DFT results

Task: estimate the r2SCAN result for the manganese cobalt silicide Mn3CoSi4 (R3, rhombohedral).
Answer: largest atomic moment 2.11 μB, magnetisation 0.79 T, size of the spin polarisation at Fermi level 57 % and lead of parallel spins over the best other order 34 meV per magnetic atom

Q: What does G0W0@r2SCAN give for the hafnium zirconium nitride Hf4ZrN4 (I4/m, tetragonal)?
A: The lifetime of electrons at 2 eV by G0W0 is 7.2 fs, the inelastic mean free path of electrons at 2 eV by G0W0 is 4.0 nm, the inelastic mean free path of electrons at 5 eV by G0W0 is 0.6 nm, the lifetime of holes at 2 eV by G0W0 is 5.4 fs and the inelastic mean free path of holes at 2 eV by G0W0 is 2.54 nm.

Task: estimate the r2SCAN result for ScHfSn (P4/nmm).
Answer: ratio of the second-greatest to the greatest of the three principal plasma energies 1, share of sunlight that a flat surface absorbs 48 %, transmittance of daylight through a film 10 nm thick 22 %, plasmonic quality −ε1/ε2 at 633 nm 0.00, reflectance at 633 nm 56 % and contrast of the reflectance between polarisations at 633 nm 6 points

Q: What does DD-RSH-CAM with spin-orbit coupling give for ZnSiAsP (Cc, monoclinic)?
A: The calculated band gap is 1.81 eV.